First-principles data

a-Ga-Zn-O (cation ratio Ga:Zn = 2:1), O atom (bonded to 2 Ga and 1 Zn; 3.64 Å from the defect) at an O vacancy holding one H (charge +1; as H on metal; the missing O was bonded to 2 Ga and 1 Zn; nearest metals Ga at 1.7 Å, Zn at 2.0 Å, Ga at 2.5 Å, Zn at 2.9 Å and Ga at 3.1 Å)
functional: LAK on r2SCAN geometries
remark: such values missed their lab check; a learned potential made the glass; includes a lasting rearrangement of the glass
C_Q (e²qQ/h) of ¹⁷O: 5.72 MHz

amorphous In-Zn oxide (In:Zn = 5:1), O atom (bonded to 4 In; 3.67 Å from the defect) at interstitial H (charge -1; as a hydroxyl; nearest metals In at 2.4 Å, In at 2.7 Å, In at 2.8 Å, In at 2.8 Å and Zn at 3.2 Å)
functional: r²SCAN
remark: such values missed their lab check; a learned potential made the glass; it may ionize in a larger cell; metals trap two of the electrons, and in HSE06 such forms are almost never as stable as charge +1; includes a lasting rearrangement of the glass
C_Q (e²qQ/h) of ¹⁷O: 4.00 MHz
EFG tensor asymmetry: 0.55

a-In–Ga–Zn–O with cation ratio In:Ga:Zn = 3:2:1, O atom (bonded to 3 In and 1 Ga; 2.64 Å from the defect) at interstitial H (charge +1; as a hydroxyl; nearest metals Ga at 2.5 Å, In at 2.6 Å, Ga at 2.6 Å, In at 2.7 Å and In at 2.8 Å)
functional: r²SCAN
remark: such values missed their lab check; a learned potential made the glass
C_Q (e²qQ/h) of ¹⁷O: 2.59 MHz
EFG tensor asymmetry: 0.59

a-In-Ga-O (cation ratio In:Ga = 2:1), O atom (bonded to 1 In and 2 Ga; 3.45 Å from the defect) at an O vacancy (charge 0; the missing O was bonded to 3 In; nearest metals In at 1.6 Å, In at 1.9 Å, In at 2.3 Å, In at 3.3 Å and In at 3.5 Å)
functional: LAK on r2SCAN geometries
remark: such values missed their lab check; a learned potential made the glass
C_Q (e²qQ/h) of ¹⁷O: 4.00 MHz

a-In-Ga-O (cation ratio In:Ga = 1:5), O atom (bonded to 1 In and 2 Ga; 3.65 Å from the defect) at an O vacancy (charge +2; the missing O was bonded to 3 Ga; nearest metals Ga at 1.9 Å, Ga at 2.2 Å, Ga at 2.8 Å, Ga at 3.0 Å and Ga at 3.3 Å)
functional: LAK on r2SCAN geometries
remark: such values missed their lab check; a learned potential made the glass; includes a lasting rearrangement of the glass
C_Q (e²qQ/h) of ¹⁷O: 4.87 MHz

a-In–Ga–Zn–O with cation ratio In:Ga:Zn = 1:1:2, O atom (bonded to 1 In, 1 Ga and 1 Zn; 3.27 Å from the defect) at an O vacancy (charge 0; the missing O was bonded to 1 Ga and 2 Zn; nearest metals Zn at 1.6 Å, Ga at 1.6 Å, Zn at 2.1 Å, Zn at 3.3 Å and Ga at 3.3 Å)
functional: LAK on r2SCAN geometries
remark: such values missed their lab check; a learned potential made the glass; includes a lasting rearrangement of the glass
C_Q (e²qQ/h) of ¹⁷O: 4.82 MHz

amorphous Ga-Zn oxide (Ga:Zn = 5:1), O atom (bonded to 3 Ga and 1 Zn; to 2 Ga and 1 Zn without the defect; 2.51 Å from the defect) at an O vacancy (charge +2; the missing O was bonded to 3 Ga; nearest metals Ga at 1.9 Å, Ga at 2.8 Å, Ga at 2.9 Å, Ga at 3.1 Å and Ga at 3.6 Å)
functional: LAK on r2SCAN geometries
remark: such values missed their lab check; a learned potential made the glass; includes a lasting rearrangement of the glass
C_Q (e²qQ/h) of ¹⁷O: 2.89 MHz

a-In–Ga–Zn–O with cation ratio In:Ga:Zn = 2:3:1, O atom (bonded to 2 In and 2 Ga; 3.07 Å from the defect) at interstitial H (charge +1; as a hydroxyl; nearest metals Ga at 2.5 Å, In at 2.6 Å, Ga at 2.7 Å, In at 2.9 Å and Ga at 2.9 Å)
functional: LAK on r2SCAN geometries
remark: such values missed their lab check; a learned potential made the glass
C_Q (e²qQ/h) of ¹⁷O: 3.56 MHz

a-InGaZnO<sub>4</sub>, O atom (bonded to 2 In, 1 Ga and 1 Zn; 2.89 Å from the defect) at interstitial H (charge -1; as H on metal; nearest metals Zn at 1.6 Å, In at 1.9 Å, Zn at 2.5 Å, Ga at 3.5 Å and Ga at 3.5 Å)
functional: r²SCAN
remark: such values missed their lab check; a learned potential made the glass; usually not the lowest form at this charge
C_Q (e²qQ/h) of ¹⁷O: 2.76 MHz
EFG tensor asymmetry: 0.05

a-In-Zn-O (cation ratio In:Zn = 2:1), O atom (bonded to 3 In; 3.63 Å from the defect) at an O vacancy (charge +2; the missing O was bonded to 3 In; nearest metals In at 2.0 Å, In at 2.5 Å, In at 3.4 Å, In at 3.5 Å and In at 3.7 Å)
functional: LAK on r2SCAN geometries
remark: such values missed their lab check; a learned potential made the glass
C_Q (e²qQ/h) of ¹⁷O: 4.56 MHz

a-In-Ga-O (cation ratio In:Ga = 3:1), O atom (bonded to 4 In at 2.15 to 2.36 Å), undefected host, quenched structure no. 7
functional: LAK on r2SCAN geometries
remark: such values missed their lab check; a learned potential made the glass
C_Q (e²qQ/h) of ¹⁷O: 2.21 MHz

a-In–Ga–Zn–O with cation ratio In:Ga:Zn = 1:4:1, O atom (bonded to 2 In and 1 Ga; 3.54 Å from the defect) at an O vacancy holding one H (charge -1; as H on metal; the missing O was bonded to 1 In, 1 Ga and 1 Zn; nearest metals Ga at 1.5 Å, In at 1.8 Å, Zn at 2.3 Å, In at 3.4 Å and Ga at 3.6 Å)
functional: LAK on r2SCAN geometries
remark: such values missed their lab check; a learned potential made the glass; metals trap two of the electrons, and in HSE06 such forms are almost never as stable as charge +1
C_Q (e²qQ/h) of ¹⁷O: 5.68 MHz

amorphous Ga-Zn oxide (Ga:Zn = 1:2), O atom (bonded to 2 Ga and 1 Zn; 2.76 Å from the defect) at interstitial H (charge -1; as a hydroxyl; nearest metals Zn at 2.4 Å, Ga at 2.6 Å, Zn at 2.6 Å, Ga at 2.6 Å and Zn at 3.0 Å)
functional: HSE06 on r2SCAN geometries
remark: such values missed their lab check; a learned potential made the glass; metals trap two of the electrons, and in HSE06 such forms are almost never as stable as charge +1
C_Q (e²qQ/h) of ¹⁷O: 6.00 MHz

a-Ga-Zn-O (cation ratio Ga:Zn = 1:1), O atom (bonded to 3 Ga; 3.66 Å from the defect) at an O vacancy (charge 0; the missing O was bonded to 3 Ga; nearest metals Ga at 1.5 Å, Ga at 1.9 Å, Ga at 2.1 Å, Zn at 3.2 Å and Zn at 3.6 Å)
functional: r²SCAN
remark: such values missed their lab check; a learned potential made the glass; includes a lasting rearrangement of the glass
C_Q (e²qQ/h) of ¹⁷O: 5.68 MHz
EFG tensor asymmetry: 0.55

a-In-Zn-O (cation ratio In:Zn = 1:3), O atom (bonded to 1 In and 3 Zn; 3.31 Å from the defect) at an O vacancy (charge +2; the missing O was bonded to 4 Zn; nearest metals Zn at 2.2 Å, Zn at 2.4 Å, Zn at 2.5 Å, Zn at 2.8 Å and Zn at 3.5 Å)
functional: HSE06 on r2SCAN geometries
remark: such values missed their lab check; a learned potential made the glass; the sign means little, as η is near 1
C_Q (e²qQ/h) of ¹⁷O: 2.57 MHz

a-In-Zn-O (cation ratio In:Zn = 1:2), O atom (neighbours Zn at 1.97 Å (which has 4 O), Zn at 2.07 Å (5 O), In at 2.08 Å (5 O), In at 2.29 Å (5 O); 2.93 Å from the defect) at an O vacancy (charge 0; the missing O was bonded to 1 In and 3 Zn; nearest metals Zn at 1.7 Å, Zn at 1.8 Å, In at 2.2 Å, Zn at 2.7 Å and In at 3.0 Å)
functional: HSE06 on r2SCAN geometries
remark: such values missed their lab check; a learned potential made the glass; it may ionize in a larger cell; includes a lasting rearrangement of the glass
C_Q (e²qQ/h) of ¹⁷O: -3.82 MHz
EFG tensor asymmetry: 0.68